Computed values

bare Mo(110) versus β-Si3N4(0001) with 6.0 Cl and 6.0 NH per nm², initial uptake of MoCl5 with no inhibitor, precursor at 10 Pa; transition-state theory on optB88-vdW//r2SCAN+rVV10 (no better than guessing on published processes) (remark: r2SCAN+rVV10 missed its lab check on sticking probabilities; first steps on ideal surfaces, not a film's selectivity; the limits are for a further step that takes 1 s or no time; this approach missed its lab check on selectivity; uptake on Mo(110) may be too high); lower limit of log10 of the uptake rate on Mo(110) over that on chlorinated Si3N4 (550 °C) 12.7; upper limit of log10 of the uptake rate on Mo(110) over that on chlorinated Si3N4 (550 °C) 14.3